DFT results

GGA-PBEsol gives Na4MgCdCl8 (space group P2/m) a mean distance from Cd to its 6 nearest neighbours of 2.623 Å and a mean distance from Mg to its 6 nearest neighbours of 2.528 Å.

r²SCAN gives orthorhombic Mg5ZnCdSe7 (space group Imm2, orthorhombic) a mean distance from Cd to its 6 nearest neighbours of 2.803 Å.